Computed values

crystal & method & remark & result \\
\hline
amorphous Ge$_{20}$Sb$_{38}$Se$_{19}$Te$_{23}$ & r²SCAN with HSE06's shift & a learned potential made the glass; this method failed a lab check: Tauc gap, between like materials & calculated Tauc band gap 0.494 eV \\
amorphous Ti$_{0.46}$Ge$_{0.33}$Ta$_{0.21}$O$_{2.105}$ & r²SCAN+rVV10 & a learned potential made the glass; this method failed its lab check; its conductivities tend to be low & k$_{AF}$ (T = 100 K) 0.386 W m-1 K-1; k$_{AF}$ (T = 150 K) 0.531 W m-1 K-1; k$_{AF}$ (T = 200 K) 0.634 W m-1 K-1; k$_{AF}$ (T = 250 K) 0.710 W m-1 K-1; k$_{AF}$ (T = 400 K) 0.841 W m-1 K-1; k$_{AF}$ (T = 500 K) 0.886 W m-1 K-1 \\
amorphous Sn$_{0.45}$Al$_{0.28}$In$_{0.27}$O$_{1.725}$ & r²SCAN+rVV10 & a learned potential made the glass & mass density 5.90 g cm⁻³ \\
amorphous Al91Zr9 oxynitride with 41% N & r²SCAN+rVV10 & a learned potential made the glass & Cahill–Pohl κ$_{min}$ at 300 K 1.5 W m-1 K-1; high-temperature minimum thermal conductivity (Cahill model) 2.0 W m-1 K-1; speed of sound (longitudinal) 8.55 km/s; transverse sound speed c$_{T}$ 4.66 km/s \\
amorphous Sb$_{47}$Se$_{33}$Te$_{20}$ & DFT-r2SCAN & a learned potential made the glass & dielectric constant κ (static) 44.133 \\
amorphous O$_{9}$Si$_{91}$ (mass density 2.335 g cm⁻³) & r²SCAN+rVV10 & a learned potential made the glass; this method failed its lab check; its conductivities tend to be low & harmonic Allen-Feldman heat conductivity at 300 K 0.752 W m-1 K-1; D$_{th}$ at 300 K 0.442 mm²/s \\
B$_{26}$Co$_{49}$Fe$_{25}$ glass & DFT-r2SCAN & a learned potential made the glass; this method failed its lab check & κ$_{lat}$ at T = 300 K 0.92 W m-1 K-1 \\
amorphous Hf$_{0.74}$Ta$_{0.18}$Ge$_{0.08}$O$_{2.09}$ & r²SCAN+rVV10 & a learned potential made the glass; this method failed its lab check; its conductivities tend to be low & k$_{AF}$ (T = 100 K) 0.391 W m-1 K-1; k$_{AF}$ (T = 150 K) 0.535 W m-1 K-1; k$_{AF}$ (T = 200 K) 0.645 W m-1 K-1; k$_{AF}$ (T = 250 K) 0.727 W m-1 K-1; k$_{AF}$ (T = 400 K) 0.863 W m-1 K-1; k$_{AF}$ (T = 500 K) 0.907 W m-1 K-1 \\
amorphous Si$_{0.72}$Ca$_{0.28}$O$_{1.72}$ & r²SCAN+rVV10 & a learned potential made the glass & mass density 2.59 g cm⁻³ \\
amorphous Ta$_{0.59}$Nb$_{0.22}$Zr$_{0.1}$Ga$_{0.09}$O$_{2.36}$ & r²SCAN+rVV10 & a learned potential made the glass & average Z*(Ga) 3.46 e; average Z*(Nb) 6.12 e; average Z*(O) -2.48 e; average Z*(Ta) 6.17 e; average Z*(Zr) 5.36 e \\
amorphous Ge$_{0.59}$Ti$_{0.41}$O$_{2}$ & r²SCAN with HSE06's shift & a learned potential made the glass & calculated Tauc band gap 4.549 eV; refractive index at a wavelength of 633 nm 1.917 \\
amorphous Hf60W40 oxide & r²SCAN+rVV10 & a learned potential made the glass; the cells have voids; this method failed its lab check; its conductivities tend to be low & k$_{AF}$ (T = 100 K) 0.299 W m-1 K-1; k$_{AF}$ (T = 150 K) 0.395 W m-1 K-1; k$_{AF}$ (T = 200 K) 0.465 W m-1 K-1; k$_{AF}$ (T = 250 K) 0.518 W m-1 K-1; k$_{AF}$ (T = 400 K) 0.611 W m-1 K-1; k$_{AF}$ (T = 500 K) 0.643 W m-1 K-1 \\